{"compound": "amorphous Si3N4 with surface densities of 4.3 NH2 and 4.3 NH per nm²", "system": "phenol adsorbed, 1.16 nm² supercell", "method": "r2SCAN+rVV10", "remark": "one patch of a glass that a learned potential made; the slab has a lower form", "shortest H–N distance between the molecule and the surface (H in the molecule, N in the surface) [Å]": 1.67, "shortest O–H distance between the molecule and the surface (O in the molecule, H in the surface) [Å]": 2.20, "maximum O-H bond elongation upon adsorption [%]": 5, "Bader charge of the adsorbate [e]": -0.07}
{"compound": "AlN(0001) with 0.75 ML NH2 + 0.25 ML NH3 on the surface Al atoms", "system": "trichloro(cyclopentadienyl)hafnium adsorbed, 1.00 nm² supercell", "method": "r2SCAN+rVV10", "remark": "the polar slab has an unscreened field", "shortest H–N distance between the molecule and the surface (H in the molecule, N in the surface) [Å]": 2.43, "Bader charge of the adsorbate [e]": -0.02}
{"compound": "bare Cu(111)", "system": "H2 adsorbed on a full inhibitor layer of pyrrole (bound by pyrrole → C4H4N* + ½ H2; 4.0 per nm²), 1.48 nm² cell", "method": "r2SCAN+rVV10", "shortest H–N distance between the molecule and the surface (H in the molecule, N in the surface) [Å]": 2.85, "Bader charge of the adsorbate [e]": 0.00}